Computed values

At the PBEsol level, boron on the silicon site in C54-titanium disilicide (remark: not checked against measurements) shows a change in defect formation energy at -1.5% volumetric strain under hydrostatic deformation of -85 meV, a change in defect formation energy at +1.5% volumetric strain under hydrostatic deformation of 81 meV, a formation energy shift under -2% in-plane biaxial strain on (001) of -168 meV, a formation energy shift under +2% in-plane biaxial strain on (001) of 134 meV, a formation energy change ΔE_form (uniaxial stress ∥ [100], -1% strain) of -30 meV and a formation energy change ΔE_form (uniaxial stress ∥ [100], +1% strain) of 26 meV.
At the rev-vdW-DF2//r2SCAN+rVV10 level, the reaction O-H* + MoO2Cl2 → O-MoO2Cl* + HCl at a full inhibitor layer of CF3C2H4SH (bound by CF3C2H4SH + OH* → C3H4SF3* + H2O; 2.7 per nm²) on a-Al2O3 with a surface OH coverage of 7.2 per nm² (1.11 nm² of surface per supercell) (remark: not checked against measurements; one patch of a glass that a learned potential made; the slab has a lower form) shows an energy of the adsorbed products relative to the separated reactants of 0.05 eV.
According to HSE06, tungsten on the zinc site in ZnInGaO4 (IGZO) (R3m) (ordered cell, defect charge +4) (remark: its small supercell probably lowers the symmetry) has a W self-force constant along the softest principal axis of 47.6 eV/Å², a W self-force constant in the principal direction of intermediate stiffness of 68.3 eV/Å² and a W self-force constant along the stiffest principal axis of 68.4 eV/Å².
According to HSE06 (partly with r2SCAN force constants) + T-matrix and Boltzmann transport, hafnium on the beryllium site in bromellite (beryllia) (charge state +2, free-carrier scattering neglected, defect concentration 1 × 10²⁰ cm⁻³) (remark: the same calculation in r2SCAN missed its lab check on dopants that give free carriers; the defect's scattering is probably a little low; rough, as a distortion around the defect is nearly unstable) has a mean defect scattering rate of 3 THz phonons of 870 ns⁻¹, a mean defect scattering rate of 4 THz phonons of 180 ns⁻¹, a mean defect scattering rate of 6 THz phonons of 100 ns⁻¹, a mean defect scattering rate of 8 THz phonons of 99 ns⁻¹, a mean defect scattering rate of 12 THz phonons of 120 ns⁻¹ and a mean defect scattering rate of 16 THz phonons of 140 ns⁻¹.
According to RPA+rSE@PBEsol//r2SCAN+rVV10, HCl adsorbed on the clean β-Si3N4(0001) surface (molecularly adsorbed at 0.67 per nm²) (remark: not checked against measurements; the surface is metastable, as it has a lower form; at best metastable, as a reacted form is lower in r2SCAN+rVV10) has an E_slab+ads − E_slab − E_ads,free of -0.67 eV.
At the PBE0-D3(BJ) level, gaseous La(NHtBu)3 shows a μ of 0.28 D, an energy of the highest occupied molecular orbital of -5.59 eV, a calculated E_gap (HOMO-LUMO) of 4.53 eV, a vibrational zero-point energy of 1075.4 kJ/mol, a S° at T = 298 K of 660 J/(mol K) and a harmonic frequency of the strongest IR band of 1248 cm^-1.
According to r2SCAN-D4//ωB97X-D3(BJ), the reactant complex of the gas-phase reaction Mo(cyclo[CH2CHCHCHCHCHCH])(CO)2 + Si(OH)2(OSiH3)2 → MoH(cyclo[CH2CHCHCHCHCHCH])(OSi(OH)(OSiH3)2)(CO)2 (singlet; second reactant: a molecular model of a geminal silanol; surface modeled: silica) (remark: not checked against measurements) has a ΔH_298 with respect to the isolated reactants of -118.0 kJ/mol.
According to HSE06 on r2SCAN geometries, a Zn atom (bonded to 4 O; 3.55 Å from the defect) at an O vacancy (charge 0; the missing O was bonded to 3 In and 1 Zn; nearest metals Zn at 1.5 Å, In at 2.0 Å, In at 2.4 Å, In at 2.7 Å and In at 3.4 Å) in amorphous mixed oxide of indium, gallium and zinc in the atomic proportions 3:1:2 (remark: such values missed their lab check; a learned potential made the glass; includes a lasting rearrangement of the glass) has a C_Q (e²qQ/h) of ⁶⁷Zn of -31.4 MHz.
According to optB88-vdW on rev-vdW-DF2 geometries, an ordered monolayer of the phosphonic acid C12H27O3P (R-PO(OH)2 → RPO3* + H2, R = dodecyl) on bare Cu(111) (remark: not checked against measurements; a small difference, which magnifies errors) has a ΔE per added molecule (3.64 → 4.55 molecules/nm², ΔE < 0 favorable) of -4.0 eV.
According to LAK + defect scattering theory, arsenic on a lattice site in Rh (metallic rhodium) (Fm-3m) has a residual resistivity per atomic percent in the dilute limit of 3.71 μΩ cm per at.%.
At the B2GP-PLYP-D3(BJ)//ωB97X-D3(BJ) level, the gas-phase dissociative ionization e⁻ + MoCl5(SH) → MoCl5 + SH⁺ + 2 e⁻ (remark: not checked against measurements) shows a 0 K thermochemical limit for the reaction of 11.45 eV.
At the harmonic transition-state theory on rev-vdW-DF2 level, the reaction C2H2* → CHC* + H* on Al-terminated θ-CuAl2(001) (remark: this method missed its lab check on barriers; the surface itself rearranges) shows a log10 of the backward rate constant in site⁻¹ s⁻¹ at 300 °C and unit coverages of 7.7.
According to B2GP-PLYP-D3(BJ)//ωB97X-D3(BJ), the Ru(N2)⁺ + CO + 2e⁻ channel in electron ionization of gas-phase Ru(CO)(N2) (remark: not checked against measurements) has a 0 K thermochemical limit for the reaction of 9.48 eV.
At the HSE06 level, titanium on the hafnium site in ordered Hf0.5Zr0.5O2 (Pc) (polar orthorhombic phase, Hf and Zr in alternate (001) planes, charge +1, spin 1/2, about C1 symmetry, nucleus: O with 2 Hf at 2.06 to 2.12 Å and 1 Zr at 2.18 Å, 2.72 Å from the atom with the most spin) (remark: a lower, rearranged state exists) shows an oxygen-17 hyperfine interaction tensor eigenvalue closest to zero of 0.17 MHz, a ¹⁷O principal hyperfine coupling constant (middle by magnitude) of 0.37 MHz, a largest-magnitude principal value of the ¹⁷O hyperfine tensor of -19.0 MHz and an A_iso^core(¹⁷O) of 5.33 MHz.
At the rev-vdW-DF2 level, Si2H6_ad on the Si-terminated (112) facet of tetragonal MoSi2 in the presence of 16.9 preadsorbed silicon atoms per nm² (slab area 1.24 × 10⁻¹⁴ cm² per cell) (remark: the surface itself rearranges; the layer rearranges into a lower form than its reference; the layer has a lower arrangement that the search missed) shows a maximum Si-H bond length within the adsorbate of 1.50 angstrom and an internal Si-Si bond length of the adsorbate of 2.35 angstrom.
At the r2SCAN on r2SCAN+rVV10 geometries level, a Pca2_1 HfO2 (011) slab in vacuum (12 cation layers) (bulk polarization along c, pristine surfaces) (remark: not checked against measurements; includes the effect of the field from its faces' net charge; it may have no barrier to the lower form; only metastable) shows a surface excess energy per unit area relative to the parent crystal, averaged over both sides of 2.126 J/m^2 and an E_rel (reference: bulk monoclinic P21/c) of 472.4 meV per cation.
At the r2SCAN-D4//ωB97X-D3(BJ) level, the association complex formed by Ga(C2H5)3 and AlCl3 in the gas phase before they exchange ligands to yield Ga(C2H5)2Cl and Al(C2H5)Cl2 (spin-zero state) (remark: not checked against measurements) shows a ΔH_298 with respect to the isolated reactants of -44.4 kJ/mol.
At the ωB97M-V//PBE0-D3(BJ) level, the gas-phase reaction GaMe2(StBu) → GaMe2(SH) + Me2C=CH2 (remark: not checked against measurements) shows a 298 K reaction enthalpy of 65.2 kJ/mol, a Gibbs energy change on reaction at 298 K and 1 bar of 9 kJ/mol, a Gibbs energy change on reaction at 500 K and 1 bar of -31 kJ/mol and a Gibbs energy change on reaction at 700 K and 1 bar of -70 kJ/mol.
According to DD-r2SCAN, boron at an interstitial site in 4H-carborundum (P6_3mc) (net magnetization 0 μB (q = +1), 1 μB (q = 0), metastable geometry for q = +1) (remark: one charge is never the lowest (negative U); such values missed their lab check) has a structural relaxation energy of the q = +1 state from the atomic positions of the q = 0 state of 0.55 eV, a Huang–Rhys factor in charge state +1, starting from the geometry of charge state 0 of 9.2, an effective vibrational quantum ħΩ at charge +1 along the generalized coordinate Q between charge states +1 and 0 of 54 meV, a structural relaxation energy of the q = 0 state from the atomic positions of the q = +1 state of 0.44 eV, a Huang–Rhys factor in charge state 0, starting from the geometry of charge state +1 of 7.6 and an effective vibrational quantum ħΩ at charge 0 along the generalized coordinate Q between charge states +1 and 0 of 51 meV.
According to transition-state theory on rev-vdW-DF2//r2SCAN+rVV10, the reaction O-H* + MoCl5 → O-MoCl4* + HCl at a full inhibitor layer of phenylphosphonic acid (bound by PhPO3H2 + OH* → PC6H6O3* + H2O; 3.4 per nm²), less one molecule per cell, on a-SiO2 with a surface OH coverage of 4.1 per nm² (at a gas pressure of 10 Pa, in a 1.45 nm² simulation cell) (remark: not checked against measurements; from a constrained structure, not a true saddle; one patch of a glass that a learned potential made; the slab has a lower form; with estimated vibrations) has a log10 of the site-normalised net rate (s⁻¹) at 250 °C, parallel reactions not considered of -9.6, a log10 of the site-normalised net rate (s⁻¹) at 400 °C, parallel reactions not considered of -6.5 and a log10 of the site-normalised net rate (s⁻¹) at 550 °C, parallel reactions not considered of -5.4.
At the CCSD(T)//ωB97X-D3(BJ) level, gaseous Ni(C2H4)(CO) (name: carbonyl(ethylene)nickel) (remark: not checked against measurements; a large triples correction) shows a vertical ionization potential of 7.75 eV and an IP_ad of 7.39 eV.
According to r2SCAN+rVV10, the etch step *IrO2 + *O → IrO3(g) (the Ir is an adatom, and takes O from the terrace) on Ir(111) with a terrace O density of 1.0 per nm² (periodic surface cell, 1.02 nm² in area) (remark: not checked against measurements; a higher saddle may lie on the way; the open-shell product is less sure) has an overall activation energy with desorption included, taken as the largest climb from any state to a later one of 4.15 eV.
At the PBEsol on r2SCAN geometries level, the recoil ejection of O from the surface of W(110), with half a layer of O in threefold hollows (2×1) (O knocked outward at 0° to the surface normal, no atom higher, 3 O-W bonds to the substrate, 1.13 nm² supercell at 0 K) (remark: the same calculation in r2SCAN missed its lab check on differences between elements' cohesive energies) shows an unrelaxed removal energy of neutral O (all atoms fixed) of 7.95 eV.
According to r2SCAN+rVV10//rev-vdW-DF2, the reaction RhH(PF3)4(g) + SiH2Cl2(g) → RhSi(s) + 4 PF3(g) + 1/2 H2(g) + 2 HCl(g) (remark: this method missed its lab check, putting depositions too far uphill) has a ΔE_elec of reaction of 2.57 eV, a Gibbs free energy change at 200 °C for gaseous reactants and products each at 1 bar of -0.82 eV, a Gibbs free energy change at 300 °C for gaseous reactants and products each at 1 bar of -1.46 eV and a Gibbs free energy change at 400 °C for gaseous reactants and products each at 1 bar of -2.09 eV.